tetragonal BaTiO3, yttrium-for-titanium substitution (Y_Ti) by HSE06 (remark: the perfect host is probably unstable at 0 K; a further charge may be stable; not checked against measurements) => q_max (stable charge states) 0.00 e, lowest stable charge state -1 e
CHCHCC/Cu(111) by RPBE//rev-vdW-DF2 (remark: the same calculation in rev-vdW-DF2 missed its lab check) => formation energy w.r.t. CH4(g) + H2(g) 8.11 eV
aqueous oxidation of the Si-Si bond of SiF2-Si on an edge of a ten-atom cage cut from silicon and capped with H, as on a (100) face (a cluster model of silicon) by peracetic acid, 3 additional explicit water molecules, 1 M etchant, stepwise oxidation by r2SCAN-D4/SMD//B3LYP-D4 (remark: this method missed its lab check; the change with temperature is unreliable) => base-10 logarithm of the per-bond Eyring rate in s⁻¹ at 80 °C and an etchant concentration of 1 mol L⁻¹ 6.8
rs-GaN with 12.5 cation% Mg and 12.5 cation% Si, cell and ions relaxed to zero stress, single Ga36Mg6Si6N48 SQS cell by r2SCAN+rVV10 (remark: not checked against measurements) => a 4.188 angstrom
monoclinic HfO2 (space group P21/c), boron interstitial (B_i), charge -2, spin 1/2, about C1 symmetry, nucleus: Hf with 7 O at 2.03 to 2.29 Å and 1 B at 2.55 Å, 2.55 Å from the atom with the most spin by DD-PBE0 on HSE06 geometries (remark: this charge is never the stable one) => local spin population from Voronoi analysis 0.148 electrons
amorphous In-Ga-Zn oxide (In:Ga:Zn = 4:2:3), Zn atom (neighbours O at 1.89, 1.96, 1.99 and 2.03 Å; nearest metal Zn at 2.94 Å), defect-free, quenched sample 6 by r2SCAN (remark: not checked against measurements; a learned potential made the glass) => Zn 1s binding energy shift in the initial-state approximation, relative to the Zn mean in the pristine film -0.29 eV
the reaction Mo(N(CH3)2)4* + O* → Mo(CH3NCH2)(N(CH3)2)3* + OH* on Mo(110) by optB88-vdW//rev-vdW-DF2 (remark: this method puts whole depositions too far uphill) => ΔE of reaction with adsorbates at infinite separation 0.04 eV
CH3Br adsorbed on Si-terminated tetragonal WSi2(112) by optB88-vdW//rev-vdW-DF2 (remark: the same calculation in rev-vdW-DF2 missed its lab check) => adsorption energy E_ads (negative = bound) -0.46 eV, formation energy (gas-phase references: CH4, HBr, H2) 0.27 eV
[BF4]− in water, tetrahedral shape, 2S + 1 = 1 by ωB97M-V/SMD//B3LYP-D4 with no outer waters => boron–fluorine Wiberg bond order (WBO) 0.71
amorphous indium-zinc oxide (1:5 In:Zn), In atom (neighbours O at 2.12, 2.13, 2.13, 2.17 and 2.21 Å; nearest metal In at 3.07 Å; 3.92 Å from the defect) at an O vacancy (charge +1; the missing O was bonded to 1 In and 3 Zn; nearest metals Zn at 1.7 Å, Zn at 2.3 Å, Zn at 2.4 Å, In at 2.6 Å and Zn at 3.3 Å) by HSE06 on r2SCAN geometries (remark: a learned potential made the glass; this form is never the stable one in HSE06) => atomic s spin population ρs in the PAW sphere 0.001 electrons, p spin population ρp inside the atom's PAW sphere 0.001 electrons, d component of the site-projected spin magnetisation (PAW sphere) 0.001 electrons
tBuOH adsorbed on bare Co(0001), coverage 1.19 × 10¹⁴ cm⁻², molecular state by r2SCAN+rVV10 => energy cost of deforming the surface to its adsorbed geometry 0.09 eV, molecular deformation energy on adsorption 0.04 eV, interaction energy of the strained adsorbate and surface in the distortion/interaction analysis -1.00 eV, nonlocal dispersion contribution to the adsorption energy -0.41 eV
slab model of the monoclinic ZrO2 (010) surface (P21/c, free-standing, 6 cation layers), per face and per 27 Å² cell: 2 O exchanged, each for 2 F by r2SCAN on r2SCAN+rVV10 geometries (remark: not checked against measurements) => surface energy per unit area (mean of both faces, relative to the crystal and free HF and H2O at 0 K) -1.21 J/m², total energy referenced to the monoclinic (P21/c) bulk crystal and isolated HF and H2O at T = 0 K -337.6 meV per cation, total-energy change per oxygen atom of the bare film replaced by 2 F, with uptake of HF and release of H2O (exothermic if negative) -2.173 eV, magnitude of the vacuum-level step across the film 0.00 eV
interstitial N at the coincidence interface of Al-terminated θ-CuAl2(001) with two sheets of graphene, 1.08 nm² per solute atom, 3:20 coincidence of surface unit cells, 15° in-plane rotation, strain in graphene of 3.5% and -0.4% by r2SCAN+rVV10 (remark: not checked against measurements; an idealized interface, with no sites tried inside the graphene) => segregation energy of the most favorable segregation site, with respect to an interstitial site in bulk CuAl2 (negative for binding) 0.09 eV
the gas-phase reaction [BeEt2]2 → 2 BeEt2 by ωB97M-V//PBE0-D3(BJ) in PySCF (remark: not checked against measurements) => enthalpy of dissociation at 298 K 94.8 kJ/mol
Ge–Si oxidation by H2O2(aq) in SiGe modeled as the GeH(OH)2-SiH3 cluster, 3 additional explicit water molecules, 1 M etchant, stepwise oxidation by ωB97M-V/SMD//B3LYP-D4 (remark: this method missed its lab check; no saddle was found, so a constrained structure stands in for it) => ΔEel(TS3, Si–O formation) vs. separated reactants -18.9 kJ/mol
a shorted capacitor of polar (Pca21) HfO2 (001) between Mo(110) electrodes, 8 cation planes thick, bcc Mo strained to fit the film, abrupt single-domain model, polarization counted from cubic fluorite by TASK on r2SCAN+rVV10 geometries (remark: the same calculation in r2SCAN+rVV10 missed its lab check; includes any change in the interface's bonding) => ΔφBn on switching P from pointing toward the electrode to pointing away from it -0.26 eV
(001)-stacked superlattice of perovskite-structured SrTiO3 and SrZrO3, 1 and 1 cation planes in turn, stress-free, space group Pc, pseudocubic axes a ≤ b, single domain at 0 K and fixed strain by PBEsol (remark: the same calculation in r2SCAN+rVV10 missed its lab check; the cell is polar, so this may be a frozen ferroelectric's response; omits the quantum motion that keeps real SrTiO3 non-polar) => out-of-plane dielectric constant between fields of ±1 MV/cm 57.8, polarization induced by 1 MV/cm (normal to the layers, in the stiffer sense) 4.91 μC/cm², energy density stored at 1 MV/cm (normal to the layers, in the stiffer sense) 2.44 J/cm³, polarization induced by 1 MV/cm (normal to the layers, in the softer sense) 5.14 μC/cm², energy density stored at 1 MV/cm (normal to the layers, in the softer sense) 2.61 J/cm³
wurtzite GaN, chromium-for-gallium substitution (Cr_Ga), charge 0, spin 3/2, about C1 symmetry, nucleus: N with 3 Ga at 1.95 Å and 1 Cr at 1.96 Å, 1.96 Å from the atom with the most spin by r2SCAN on HSE06 geometries => CQ(¹⁴N) -0.30 MHz, local spin population from Voronoi analysis 0.008 electrons
gas-phase reaction TeH(tBu) → TeH2 + Me2C=CH2 by PBE0-D3(BJ) (remark: not checked against measurements) => reaction enthalpy at 298 K 86.8 kJ/mol, reaction entropy ΔSr (298 K, 1 bar) 157 J/(mol K)
single Si adatom on Si(111), with one H on each top Si atom by HSE06+D3(BJ)//r2SCAN+rVV10 (remark: not checked against measurements; it has partly or wholly broken a bond of the surface) => adsorption energy referenced to the isolated gas-phase atom (negative if bound) -2.573 eV
gaseous [InBr3]2, name: indium tribromide dimer by ωB97M-V//ωB97X-D3(BJ) => In 5s contribution to the orbital occupied by the extra electron at the optimized anion geometry 41 %, Br 4p contribution to the orbital occupied by the extra electron at the optimized anion geometry 40 %, In 5p contribution to the orbital occupied by the extra electron at the optimized anion geometry 14 %, excess-electron MO fraction outside the free atoms' occupied AO shells (optimized anion) 5 %, RMS radius of the excess-electron orbital in the relaxed anion 2.4 angstrom
NbB2 (space group P6/mmm), copper-for-niobium substitution (Cu_Nb) by PBEsol on r2SCAN geometries (remark: not checked against measurements) => solution energy of Cu relative to bulk Cu and bulk Nb 2.89 eV
Zn_Si in Mo3Si(110) (Si termination, depth 3.2 Å) by rev-vdW-DF2 => Zn height above the topmost atoms of the clean surface -3.23 angstrom, Zn off-centering distance 0.01 angstrom, nearest Zn–Mo separation 2.66 angstrom, Bader charge on Zn -0.22 e, maximum host-atom displacement 0.03 angstrom
alpha-Al2O3, calcium-for-aluminum substitution (Ca_Al) by HSE06 (remark: a lower state may be missing; a charge may not be stable; not checked against measurements) => spectral width of the emission at room temperature (e⁻ capture, initial q = 0) 0.92 eV
chlorine incorporated in place of oxygen in an amorphous In-Ga-O network (In-to-Ga ratio of 1 to 1), per-site values, averaged by r2SCAN (remark: a learned potential made the glass; not checked against measurements; the sites that gave a value needn't be typical) => reaction energy for filling the oxygen vacancy with ½Cl2 (charge state 0 → +1, Fermi level at the CBM, negative if favorable) -2.11 eV
dissociative (e,2e) reaction of gas-phase WHF3 leading to neutral WF3 and the H⁺ ion by CCSD(T)//ωB97X-D3(BJ) (remark: not checked against measurements; a ground state's spin is unsure) => reaction threshold energy from thermochemistry at 0 K 16.43 eV
the gas-phase ligand exchange BCl3 + AlH(CH3)2 → BHCl2 + Al(CH3)2Cl by CCSD(T)//ωB97X-D3(BJ) (remark: not checked against measurements) => relative enthalpy ΔH of the singlet TS in step 2 of 2 at 298 K (separated reactants as zero) -109.0 kJ/mol
SiH(NMe2)3 adsorbed on bare W(110), coverage 0.88 × 10¹⁴ cm⁻², molecular state by vdW-DF2 (remark: the same calculation in r2SCAN+rVV10 missed its lab check; at best metastable, as a reacted form is lower in r2SCAN+rVV10) => adsorption energy (negative if bound) -0.47 eV
tetragonal (P42/nmc) HfO2 with uncompensated vacancies on 6.25% of the O sites, stress-free, Hf32O60 cell by HSE06 (remark: not checked against measurements; the tetragonal cell is distorted, and is tetragonal only on average) => pseudocubic lattice parameter, shortest axis 5.055 angstrom, bpc (apc ≤ bpc ≤ cpc) 5.058 angstrom, longest pseudocubic lattice parameter 5.171 angstrom
AlMe3 adsorbed on β-Si3N4(0001) with 6.0 F and 6.0 NH per nm², coverage 0.67 × 10¹⁴ cm⁻², molecular state by r2SCAN+rVV10 (remark: not checked against measurements; at best metastable, as a reacted form is lower in r2SCAN+rVV10) => adsorption energy with respect to half a free trimethylaluminum dimer -0.17 eV
gaseous BCl2(O2CH) by PBE0-D3(BJ) => dipole moment μ 1.80 D, HOMO energy level -9.03 eV, calculated E_gap (HOMO-LUMO) 7.40 eV, zero-point energy (ZPE) 80.9 kJ/mol, S°(298 K) 350 J/(mol K), harmonic frequency of the strongest IR band 1272 cm-1
the reaction RuCl2(CO)* → RuCl2* + CO* on Ru/Si-terminated CsCl-type RuSi(110) by rev-vdW-DF2 (remark: this method missed its lab check) => ETS − EIS, with the adsorbed reactant as initial state 0.99 eV